DFT results

- tetragonal Y5SnSe4 [I4/m, tetragonal], Te substituting for Se (TeSe), 1 in 12: HISS N(E) within ~0.4 eV of EF 0.350 states/eV per atom
- Cu4Al3 [R3m], (11-20) surface, 4.1 Å film: HSE06 (remark: doubtful: it includes the strain energy of another functional's geometry) surface energy 1.26 J/m^2
- tetragonal TaMo2CrN2 [P4mm, tetragonal], neutral Ta antisite on the Cr site (TaCr), 24-atom cell, from the pure elements: r2SCAN+rVV10 E_f -1.45 eV
- orthorhombic PdAu3 [Pmm2, orthorhombic], neutral Pd antisite on the Au site (PdAu) (site 2 of 3), 32-atom cell, Au-rich: HSE06 (remark: doubtful: it includes the strain energy of another functional's geometry) E_f 0.20 eV
- orthorhombic Ti3VC3 [Cmcm, orthorhombic], neutral C vacancy defect (Va_C) (site 1 of 2), 28-atom cell: r2SCAN+D3(BJ) (remark: doubtful: the average over energy may be far from the value at the Fermi level itself, and can even change the other way) N(E) within ~0.4 eV of EF 0.451 states/eV per atom
- cubic Y3ScRh4Te4 [P-43m, cubic]: HSE06 V/N 22.1 A^3/atom
- β-Cr2N [P-31m, trigonal], Al substituting for Cr (AlCr), 1 in 18: r2SCAN+rVV10 energy of substitution -0.26 eV
- trigonal Hf3Ti3C2N4 [P3m1, trigonal], Zr substituting for Hf (ZrHf) (site 3 of 3), 1 in 12: r²SCAN unit-cell parameter a 3.139 angstrom, unit cell dimension c 15.29 angstrom, ⟨d⟩ from the doped site to its 6 NNs 2.268 angstrom, atomic volume change ΔΩ/Ω0 0.185 %